O<sub>4</sub>Sn<sub>3</sub>Zn (P4mm, No. 99) was studied in LAK (remark: doubtful: it includes the strain energy of another functional's geometry), where its ΔE<sub>f</sub> equals -1.43 eV per atom.
Within MACE-MPA-0 (machine-learned potential), HfSnO4 (P21/c) is found to have a ΔE<sub>f</sub> of -2.73 eV per atom.